Computed values

AMSET without the carriers' screening of phonons (r²SCAN's bands fitted to HSE06's, with spin-orbit coupling) gives NaAlTe3 [Pnma] (temperature: 600, bands: hse06, carriers: electrons, doping: 19) an AMSET-predicted Seebeck coefficient α at 600 K for 10¹⁹ cm⁻³ electron doping of -428 uV/K, a peak n-type thermoelectric power factor S²σ at 600 K from AMSET of 12.3 μW/(cm K²), a maximum n-type power factor along the best axis at 600 K (AMSET) of 38.9 μW/(cm K²), a best-to-worst-axis S²σ ratio at 600 K from AMSET, at the electron concentration that maximizes the best-axis S²σ of 134.6 and a maximum n-type thermoelectric figure of merit at 600 K for an assumed κ_L of 0.47.

AMSET without the carriers' screening of phonons (r²SCAN's bands fitted to HSE06's, with spin-orbit coupling) predicts that B3 aluminum antimonide (temperature: 600, bands: hse06, carriers: electrons, doping: 19) has an AMSET-predicted Seebeck coefficient α at 600 K for 10¹⁹ cm⁻³ electron doping of -421 uV/K, a peak n-type thermoelectric power factor S²σ at 600 K from AMSET of 74.9 μW/(cm K²), a maximum n-type power factor along the best axis at 600 K (AMSET) of 74.9 μW/(cm K²), a best-to-worst-axis S²σ ratio at 600 K from AMSET, at the electron concentration that maximizes the best-axis S²σ of 1.0 and a maximum n-type thermoelectric figure of merit at 600 K for an assumed κ_L of 1.62.

AMSET without the carriers' screening of phonons (r²SCAN's bands fitted to HSE06's, with spin-orbit coupling) predicts that KNaAl2Sb8 [#11] has an AMSET-predicted Seebeck coefficient α at 600 K for 10¹⁹ cm⁻³ electron doping of -351 uV/K, a polar optical phonon scattering rate of electrons in the pure crystal at 600 K of 51.7 per ps, a polar optical phonon (POP) fraction of intrinsic electron scattering at 600 K of 78 % and an n-type electrical conductivity from AMSET at a carrier density of 10¹⁹ cm⁻³ and T = 600 K of 107 S/cm.

AMSET without the carriers' screening of phonons (r²SCAN's bands fitted to HSE06's, with spin-orbit coupling) predicts that BaCu2SiTe4 [#152] (temperature: 600, bands: hse06, carriers: electrons, doping: 19) has an AMSET-predicted Seebeck coefficient α at 600 K for 10¹⁹ cm⁻³ electron doping of -370 uV/K, a peak n-type thermoelectric power factor S²σ at 600 K from AMSET of 9.6 μW/(cm K²), a maximum n-type power factor along the best axis at 600 K (AMSET) of 11.3 μW/(cm K²), a best-to-worst-axis S²σ ratio at 600 K from AMSET, at the electron concentration that maximizes the best-axis S²σ of 1.8 and a maximum n-type thermoelectric figure of merit at 600 K for an assumed κ_L of 0.46.

AMSET without the carriers' screening of phonons (r²SCAN's bands fitted to HSE06's, with spin-orbit coupling) gives indium monosulfide [#58] (temperature: 600, bands: hse06, carriers: electrons, doping: 19) an AMSET-predicted Seebeck coefficient α at 600 K for 10¹⁹ cm⁻³ electron doping of -316 uV/K, a peak n-type thermoelectric power factor S²σ at 600 K from AMSET of 5.9 μW/(cm K²), a maximum n-type power factor along the best axis at 600 K (AMSET) of 7.5 μW/(cm K²), a best-to-worst-axis S²σ ratio at 600 K from AMSET, at the electron concentration that maximizes the best-axis S²σ of 1.9 and a maximum n-type thermoelectric figure of merit at 600 K for an assumed κ_L of 0.29.

AMSET without the carriers' screening of phonons (r²SCAN's bands fitted to HSE06's, with spin-orbit coupling) predicts that PbZrS3 [#62] (temperature: 600, bands: hse06, carriers: electrons, doping: 19) has an AMSET-predicted Seebeck coefficient α at 600 K for 10¹⁹ cm⁻³ electron doping of -317 uV/K, a peak n-type thermoelectric power factor S²σ at 600 K from AMSET of 12.7 μW/(cm K²), a maximum n-type power factor along the best axis at 600 K (AMSET) of 21.1 μW/(cm K²), a best-to-worst-axis S²σ ratio at 600 K from AMSET, at the electron concentration that maximizes the best-axis S²σ of 3.0 and a maximum n-type thermoelectric figure of merit at 600 K for an assumed κ_L of 0.38.

AMSET without the carriers' screening of phonons (r²SCAN's bands fitted to HSE06's, with spin-orbit coupling) predicts that SnGeS2 [P21/m] (temperature: 600, bands: hse06, carriers: electrons, doping: 19) has an AMSET-predicted Seebeck coefficient α at 600 K for 10¹⁹ cm⁻³ electron doping of -345 uV/K, a peak n-type thermoelectric power factor S²σ at 600 K from AMSET of 16.6 μW/(cm K²), a maximum n-type power factor along the best axis at 600 K (AMSET) of 27.0 μW/(cm K²), a best-to-worst-axis S²σ ratio at 600 K from AMSET, at the electron concentration that maximizes the best-axis S²σ of 1.9 and a maximum n-type thermoelectric figure of merit at 600 K for an assumed κ_L of 0.59.

AMSET without the carriers' screening of phonons (r²SCAN's bands fitted to HSE06's, with spin-orbit coupling) gives Rb2PtSe2 [#71] (temperature: 600, bands: hse06, carriers: electrons, doping: 19) an AMSET-predicted Seebeck coefficient α at 600 K for 10¹⁹ cm⁻³ electron doping of -493 uV/K, a peak n-type thermoelectric power factor S²σ at 600 K from AMSET of 12.1 μW/(cm K²), a maximum n-type power factor along the best axis at 600 K (AMSET) of 23.5 μW/(cm K²), a best-to-worst-axis S²σ ratio at 600 K from AMSET, at the electron concentration that maximizes the best-axis S²σ of 327.9 and a maximum n-type thermoelectric figure of merit at 600 K for an assumed κ_L of 0.54.

AMSET without the carriers' screening of phonons (r²SCAN's bands fitted to HSE06's, with spin-orbit coupling) predicts that Ca2AuP [#11] (temperature: 600, bands: hse06, carriers: electrons, doping: 19) has an AMSET-predicted Seebeck coefficient α at 600 K for 10¹⁹ cm⁻³ electron doping of -311 uV/K, a peak n-type thermoelectric power factor S²σ at 600 K from AMSET of 13.4 μW/(cm K²), a maximum n-type power factor along the best axis at 600 K (AMSET) of 30.3 μW/(cm K²), a best-to-worst-axis S²σ ratio at 600 K from AMSET, at the electron concentration that maximizes the best-axis S²σ of 6.9 and a maximum n-type thermoelectric figure of merit at 600 K for an assumed κ_L of 0.57.

AMSET without the carriers' screening of phonons (r²SCAN's bands fitted to HSE06's, with spin-orbit coupling) predicts that HgZnGeTe4 [#82] (temperature: 600, bands: hse06, carriers: electrons, doping: 19) has an AMSET-predicted Seebeck coefficient α at 600 K for 10¹⁹ cm⁻³ electron doping of -299 uV/K, a peak n-type thermoelectric power factor S²σ at 600 K from AMSET of 13.2 μW/(cm K²), a maximum n-type power factor along the best axis at 600 K (AMSET) of 14.9 μW/(cm K²), a best-to-worst-axis S²σ ratio at 600 K from AMSET, at the electron concentration that maximizes the best-axis S²σ of 1.5 and a maximum n-type thermoelectric figure of merit at 600 K for an assumed κ_L of 0.57.

AMSET without the carriers' screening of phonons (r²SCAN's bands fitted to HSE06's, with spin-orbit coupling) gives chalcopyrite MgSnAs2 (temperature: 600, bands: hse06, carriers: electrons, doping: 19) an AMSET-predicted Seebeck coefficient α at 600 K for 10¹⁹ cm⁻³ electron doping of -136 uV/K.

AMSET without the carriers' screening of phonons (r²SCAN's bands fitted to HSE06's, with spin-orbit coupling) predicts that KTlIn2Te4 [I422] (temperature: 600, bands: hse06, carriers: electrons, doping: 19) has an AMSET-predicted Seebeck coefficient α at 600 K for 10¹⁹ cm⁻³ electron doping of -362 uV/K, a peak n-type thermoelectric power factor S²σ at 600 K from AMSET of 16.5 μW/(cm K²), a maximum n-type power factor along the best axis at 600 K (AMSET) of 30.3 μW/(cm K²), a best-to-worst-axis S²σ ratio at 600 K from AMSET, at the electron concentration that maximizes the best-axis S²σ of 3.2 and a maximum n-type thermoelectric figure of merit at 600 K for an assumed κ_L of 0.53.

AMSET without the carriers' screening of phonons (r²SCAN's bands fitted to HSE06's, with spin-orbit coupling) predicts that thallium bismuth selenide [#166] (temperature: 600, bands: hse06, carriers: electrons, doping: 19) has an AMSET-predicted Seebeck coefficient α at 600 K for 10¹⁹ cm⁻³ electron doping of -225 uV/K, a peak n-type thermoelectric power factor S²σ at 600 K from AMSET of 13.6 μW/(cm K²), a maximum n-type power factor along the best axis at 600 K (AMSET) of 13.7 μW/(cm K²), a best-to-worst-axis S²σ ratio at 600 K from AMSET, at the electron concentration that maximizes the best-axis S²σ of 1.0 and a maximum n-type thermoelectric figure of merit at 600 K for an assumed κ_L of 0.43.

AMSET without the carriers' screening of phonons (r²SCAN's bands fitted to HSE06's, with spin-orbit coupling) gives tetraindium triselenide [#58] (temperature: 600, bands: hse06, carriers: electrons, doping: 19) an AMSET-predicted Seebeck coefficient α at 600 K for 10¹⁹ cm⁻³ electron doping of -195 uV/K, a peak n-type thermoelectric power factor S²σ at 600 K from AMSET of 9.2 μW/(cm K²), a maximum n-type power factor along the best axis at 600 K (AMSET) of 13.6 μW/(cm K²), a best-to-worst-axis S²σ ratio at 600 K from AMSET, at the electron concentration that maximizes the best-axis S²σ of 1.8 and a maximum n-type thermoelectric figure of merit at 600 K for an assumed κ_L of 0.32.

AMSET without the carriers' screening of phonons (r²SCAN's bands fitted to HSE06's, with spin-orbit coupling) predicts that MgCd2ZnSb4 [#4] (temperature: 600, bands: hse06, carriers: electrons, doping: 19) has an AMSET-predicted Seebeck coefficient α at 600 K for 10¹⁹ cm⁻³ electron doping of -353 uV/K, a peak n-type thermoelectric power factor S²σ at 600 K from AMSET of 59.3 μW/(cm K²), a maximum n-type power factor along the best axis at 600 K (AMSET) of 70.5 μW/(cm K²), a best-to-worst-axis S²σ ratio at 600 K from AMSET, at the electron concentration that maximizes the best-axis S²σ of 1.6 and a maximum n-type thermoelectric figure of merit at 600 K for an assumed κ_L of 1.70.

AMSET without the carriers' screening of phonons (r²SCAN's bands fitted to HSE06's, with spin-orbit coupling) predicts that CuAu2TaTe4 [#111] (temperature: 600, bands: hse06, carriers: electrons, doping: 19) has an AMSET-predicted Seebeck coefficient α at 600 K for 10¹⁹ cm⁻³ electron doping of -493 uV/K, a peak n-type thermoelectric power factor S²σ at 600 K from AMSET of 22.5 μW/(cm K²), a maximum n-type power factor along the best axis at 600 K (AMSET) of 37.1 μW/(cm K²), a best-to-worst-axis S²σ ratio at 600 K from AMSET, at the electron concentration that maximizes the best-axis S²σ of 2.5 and a maximum n-type thermoelectric figure of merit at 600 K for an assumed κ_L of 0.96.

AMSET without the carriers' screening of phonons (r²SCAN's bands fitted to HSE06's, with spin-orbit coupling) gives Cu2AgSnP7 [#2] an AMSET-predicted Seebeck coefficient α at 600 K for 10¹⁹ cm⁻³ electron doping of -393 uV/K, a polar optical phonon scattering rate of electrons in the pure crystal at 600 K of 16.0 per ps, a polar optical phonon (POP) fraction of intrinsic electron scattering at 600 K of 84 % and an n-type electrical conductivity from AMSET at a carrier density of 10¹⁹ cm⁻³ and T = 600 K of 213 S/cm.

AMSET without the carriers' screening of phonons (r²SCAN's bands fitted to HSE06's, with spin-orbit coupling) gives NaAlAs4 [#62] (temperature: 600, bands: hse06, carriers: electrons, doping: 19) an AMSET-predicted Seebeck coefficient α at 600 K for 10¹⁹ cm⁻³ electron doping of -262 uV/K, a peak n-type thermoelectric power factor S²σ at 600 K from AMSET of 15.1 μW/(cm K²), a maximum n-type power factor along the best axis at 600 K (AMSET) of 31.2 μW/(cm K²), a best-to-worst-axis S²σ ratio at 600 K from AMSET, at the electron concentration that maximizes the best-axis S²σ of 26.6 and a maximum n-type thermoelectric figure of merit at 600 K for an assumed κ_L of 0.68.

AMSET without the carriers' screening of phonons (r²SCAN's bands fitted to HSE06's, with spin-orbit coupling) predicts that MoPo2 [#194] (temperature: 600, bands: hse06, carriers: electrons, doping: 19) has an AMSET-predicted Seebeck coefficient α at 600 K for 10¹⁹ cm⁻³ electron doping of -493 uV/K, a peak n-type thermoelectric power factor S²σ at 600 K from AMSET of 98.8 μW/(cm K²), a maximum n-type power factor along the best axis at 600 K (AMSET) of 110.3 μW/(cm K²), a best-to-worst-axis S²σ ratio at 600 K from AMSET, at the electron concentration that maximizes the best-axis S²σ of 1.5 and a maximum n-type thermoelectric figure of merit at 600 K for an assumed κ_L of 2.89.

AMSET without the carriers' screening of phonons (r²SCAN's bands fitted to HSE06's, with spin-orbit coupling) predicts that thallium indium disulfide [#166] (temperature: 600, bands: hse06, carriers: electrons, doping: 19) has an AMSET-predicted Seebeck coefficient α at 600 K for 10¹⁹ cm⁻³ electron doping of -385 uV/K, a peak n-type thermoelectric power factor S²σ at 600 K from AMSET of 15.0 μW/(cm K²), a maximum n-type power factor along the best axis at 600 K (AMSET) of 20.0 μW/(cm K²), a best-to-worst-axis S²σ ratio at 600 K from AMSET, at the electron concentration that maximizes the best-axis S²σ of 1.6 and a maximum n-type thermoelectric figure of merit at 600 K for an assumed κ_L of 0.60.

AMSET without the carriers' screening of phonons (r²SCAN's bands fitted to HSE06's, with spin-orbit coupling) gives cinnabar (mercuric sulfide) (temperature: 600, bands: hse06, carriers: electrons, doping: 19) an AMSET-predicted Seebeck coefficient α at 600 K for 10¹⁹ cm⁻³ electron doping of -329 uV/K, a peak n-type thermoelectric power factor S²σ at 600 K from AMSET of 5.6 μW/(cm K²), a maximum n-type power factor along the best axis at 600 K (AMSET) of 7.4 μW/(cm K²), a best-to-worst-axis S²σ ratio at 600 K from AMSET, at the electron concentration that maximizes the best-axis S²σ of 1.6 and a maximum n-type thermoelectric figure of merit at 600 K for an assumed κ_L of 0.23.

AMSET without the carriers' screening of phonons (r²SCAN's bands fitted to HSE06's, with spin-orbit coupling) gives LiAuGa2Te4 [#82] an AMSET-predicted Seebeck coefficient α at 600 K for 10¹⁹ cm⁻³ electron doping of -166 uV/K, a polar optical phonon scattering rate of electrons in the pure crystal at 600 K of 40.7 per ps, a polar optical phonon (POP) fraction of intrinsic electron scattering at 600 K of 92 % and an n-type electrical conductivity from AMSET at a carrier density of 10¹⁹ cm⁻³ and T = 600 K of 241 S/cm.

AMSET without the carriers' screening of phonons (r²SCAN's bands fitted to HSE06's, with spin-orbit coupling) gives CsKIn2Sb8 [#3] (temperature: 600, bands: hse06, carriers: electrons, doping: 19) an AMSET-predicted Seebeck coefficient α at 600 K for 10¹⁹ cm⁻³ electron doping of -482 uV/K.

AMSET without the carriers' screening of phonons (r²SCAN's bands fitted to HSE06's, with spin-orbit coupling) gives cinnabar-type HgSe [P3121] (temperature: 600, bands: hse06, carriers: electrons, doping: 19) an AMSET-predicted Seebeck coefficient α at 600 K for 10¹⁹ cm⁻³ electron doping of -298 uV/K, a peak n-type thermoelectric power factor S²σ at 600 K from AMSET of 6.9 μW/(cm K²), a maximum n-type power factor along the best axis at 600 K (AMSET) of 8.2 μW/(cm K²), a best-to-worst-axis S²σ ratio at 600 K from AMSET, at the electron concentration that maximizes the best-axis S²σ of 1.3 and a maximum n-type thermoelectric figure of merit at 600 K for an assumed κ_L of 0.29.

AMSET without the carriers' screening of phonons (r²SCAN's bands fitted to HSE06's, with spin-orbit coupling) predicts that YScTe2Se2 [#2] (temperature: 600, bands: hse06, carriers: electrons, doping: 19) has an AMSET-predicted Seebeck coefficient α at 600 K for 10¹⁹ cm⁻³ electron doping of -437 uV/K, a peak n-type thermoelectric power factor S²σ at 600 K from AMSET of 43.7 μW/(cm K²), a maximum n-type power factor along the best axis at 600 K (AMSET) of 129.5 μW/(cm K²), a best-to-worst-axis S²σ ratio at 600 K from AMSET, at the electron concentration that maximizes the best-axis S²σ of 243.4 and a maximum n-type thermoelectric figure of merit at 600 K for an assumed κ_L of 1.46.

AMSET without the carriers' screening of phonons (r²SCAN's bands fitted to HSE06's, with spin-orbit coupling) predicts that Li5BaYCdBi2Sb2 [#156] (temperature: 600, bands: hse06, carriers: electrons, doping: 19) has an AMSET-predicted Seebeck coefficient α at 600 K for 10¹⁹ cm⁻³ electron doping of -77 uV/K, a peak n-type thermoelectric power factor S²σ at 600 K from AMSET of 23.0 μW/(cm K²), a maximum n-type power factor along the best axis at 600 K (AMSET) of 34.6 μW/(cm K²), a best-to-worst-axis S²σ ratio at 600 K from AMSET, at the electron concentration that maximizes the best-axis S²σ of 28.1 and a maximum n-type thermoelectric figure of merit at 600 K for an assumed κ_L of 0.79.

AMSET without the carriers' screening of phonons (r²SCAN's bands fitted to HSE06's, with spin-orbit coupling) gives 2H-barium nickelate (temperature: 600, bands: hse06, carriers: electrons, doping: 19) an AMSET-predicted Seebeck coefficient α at 600 K for 10¹⁹ cm⁻³ electron doping of -586 uV/K, a peak n-type thermoelectric power factor S²σ at 600 K from AMSET of 4.2 μW/(cm K²), a maximum n-type power factor along the best axis at 600 K (AMSET) of 8.2 μW/(cm K²), a best-to-worst-axis S²σ ratio at 600 K from AMSET, at the electron concentration that maximizes the best-axis S²σ of 3.6 and a maximum n-type thermoelectric figure of merit at 600 K for an assumed κ_L of 0.24.

AMSET without the carriers' screening of phonons (r²SCAN's bands fitted to HSE06's, with spin-orbit coupling) gives MgHg3As16 [#2] an AMSET-predicted Seebeck coefficient α at 600 K for 10¹⁹ cm⁻³ electron doping of -388 uV/K and a polar optical phonon scattering rate of electrons in the pure crystal at 600 K of 71.2 per ps.

AMSET, without screening, in r²SCAN with spin-orbit coupling gives Pb7Bi4Te13 [#2] (temperature: 600, carriers: electrons, doping: 19) an AMSET-predicted Seebeck coefficient α at 600 K for 10¹⁹ cm⁻³ electron doping of -257 uV/K.

AMSET without the carriers' screening of phonons (r²SCAN's bands fitted to HSE06's, with spin-orbit coupling) gives Pb2SnGeTe4 [#8] (temperature: 600, bands: hse06, carriers: electrons, doping: 19) an AMSET-predicted Seebeck coefficient α at 600 K for 10¹⁹ cm⁻³ electron doping of -251 uV/K.

AMSET without the carriers' screening of phonons (r²SCAN's bands fitted to HSE06's, with spin-orbit coupling) predicts that MgCdSb4 [#20] has an AMSET-predicted Seebeck coefficient α at 600 K for 10¹⁹ cm⁻³ electron doping of -279 uV/K, a polar optical phonon scattering rate of electrons in the pure crystal at 600 K of 14.4 per ps, a polar optical phonon (POP) fraction of intrinsic electron scattering at 600 K of 91 % and an n-type electrical conductivity from AMSET at a carrier density of 10¹⁹ cm⁻³ and T = 600 K of 655 S/cm.

AMSET without the carriers' screening of phonons (r²SCAN's bands fitted to HSE06's, with spin-orbit coupling) predicts that BiScGe2Te6 [R3] (temperature: 600, bands: hse06, carriers: electrons, doping: 19) has an AMSET-predicted Seebeck coefficient α at 600 K for 10¹⁹ cm⁻³ electron doping of -428 uV/K, a peak n-type thermoelectric power factor S²σ at 600 K from AMSET of 9.9 μW/(cm K²), a maximum n-type power factor along the best axis at 600 K (AMSET) of 13.9 μW/(cm K²), a best-to-worst-axis S²σ ratio at 600 K from AMSET, at the electron concentration that maximizes the best-axis S²σ of 7.0 and a maximum n-type thermoelectric figure of merit at 600 K for an assumed κ_L of 0.48.